Computed values

Task: estimate the r²SCAN+U result for TlCr2HfO8 (P2/c).
Answer: Hf 5d orbital occupancy per atom 1.7, occupied Hf 5d band center relative to the Fermi level -5.52 eV, O 2p orbital occupancy per atom 4.7 and occupied O 2p band center relative to the Fermi level -4.52 eV